Calculated properties

compound, space group, system, functional, remark, result, experiment
SnAl2HgSe2S4, P-4, -, r2SCAN+rVV10, -, volumetric mass density 4.47 g/cm^3; E_coh 3.68 eV/atom, -
B2SO6, P21/c, -, r2SCAN+rVV10, -, volumetric mass density 2.63 g/cm^3; energy relative to competing phases 15 meV per atom; E_coh 5.63 eV/atom, -
Ni13Ir8Al2B6, Fm-3m, -, r²SCAN, -, volumetric mass density 12.62 g/cm^3; energy relative to competing phases 34 meV per atom; E_coh 5.87 eV/atom; DOS(E_F) 0.64 per eV per atom, -
Ru16Si16H, I4/mmm, no spin, r²SCAN, -, heat of formation -0.6 eV/atom, -
Ca5Ge2HI, I4/mcm, -, r²SCAN, -, calculated minimum direct band gap 0.49 eV, -
Ni2CdSm4CaO12, P-1, -, HSE06, 4f levels left out, calculated energy band gap 2.4 eV, -
Zr3P2SeI, R3m, -, r2SCAN+D4, -, modulus of elasticity in shear 29 GPa; Young's modulus of elasticity 71 GPa, -
titanium gallium carbide (Ti8Ga5C4), P-6m2, -, r²SCAN, -, calculated energy band gap 0.0 eV, -
titanium tantalum gold carbide (Ti6Ta3Au4C6), R-3m, -, r²SCAN, -, modulus of elasticity in shear 95 GPa; Young's modulus of elasticity 245 GPa, -
Ti2MoBe, P4/mmm, -, r²SCAN, -, total magnetic moment per atom 0.0 μB/atom, -
Ni3CoSi6P2, R-3m, -, r²SCAN, -, heat of formation -0.3 eV/atom, -
Ti8La7Sb8AsO48, P1, -, HSE06, -, volumetric mass density 5.47 g/cm^3; energy relative to competing phases 34 meV per atom, -
Al7O9N, C2/m, -, HSE06, -, calculated energy band gap 4.5 eV, -
potassium scandium selenide (KScSe2), R-3m, (10-14)-oriented surface, r²SCAN, -, surface energy per unit area 0.3 J/m², -
Cs6Pb5GaBr18, P-1, -, DD-RSH-CAM with r2SCAN's spin-orbit coupling, -, calculated energy band gap 1.8 eV, -
BaBi2Ru8O24, Cm, "scheme: MBD-FI, parts: layers", HSE06+TS (on r2SCAN+rVV10's structures), -, interlayer binding energy at the HSE06+TS level 29.1 meV Å⁻², -
copper platinum iodide (Cu2PtI5), I4/m, -, r²SCAN, -, volumetric mass density 6.82 g/cm^3; energy relative to competing phases 75 meV per atom; E_coh 2.62 eV/atom; DOS(E_F) 0.10 per eV per atom, -
WMn2Be, Fm-3m, -, PBEsol, -, heat of formation 0.0 eV/atom, -
B2AsP, P3m1, -, HSE06, -, calculated minimum direct band gap 3.30 eV; calculated electronic band gap E_g with SOC included 1.62 eV, -
Al2Ni2NaGe2SbO12, C2, -, r2SCAN+U, -, calculated energy band gap 2.9 eV, -
(10-11)-oriented Hf2SbN surface, P63/mmc, -, r²SCAN, -, work function Φ 4.2 eV, -
HfMo2, Fd-3m, -, r²SCAN, -, volumetric mass density 11.47 g/cm^3; E_coh 6.06 eV/atom; DOS(E_F) 0.472 per eV per atom, HfMo2 (phase not stated): density 11.5 g/cm³ (approximate)
potassium yttrium selenide (KYSe2), R-3m, -, r2SCAN+rVV10, -, mean atomic volume 29 A^3/atom, -
AcRu2Ge2, I4/mmm, -, r²SCAN, -, mean atomic volume 20 A^3/atom, -
CsLiO, P4/nmm, -, G0W0 with spin-orbit coupling, -, calculated energy band gap 3.8 eV, -
RbSiTe2, Fmm2, -, r²SCAN, -, total magnetic moment per atom 0.0 μB/atom, -
Ti-W-Au compound Ti4W8Au3, I4mm, (001)-oriented surface, RPBE, -, RPBE-calculated hydrogen adsorption energy ΔE_H* 0.18 eV, -
VP2O7, P-1, -, r2SCAN+U, the magnetic order is undecided, maximum atomic magnetic moment μ_max 0.80 μB; saturation magnetic polarisation J_s 0.08 T; energetic preference for ferromagnetism over the lowest-lying alternative ordering 0.0 meV per magnetic atom, -
Ba-Sn-Bi compound BaSn2Bi, R-3m, -, r2SCAN+rVV10, -, total magnetic moment per atom 0.0 μB/atom, -
V7La24BO48, Pm, -, HSE06, -, volumetric mass density 5.88 g/cm^3; energy relative to competing phases 67 meV per atom, -
LiScZr15O31, P1, -, r²SCAN, -, bulk modulus K 187 GPa, -
Nb-Ga-Al compound NbGa2Al, I4/mmm, -, "RPA on RPBE's orbitals, for r2SCAN's lowest face", -, γ_RPA 1.74 J/m², -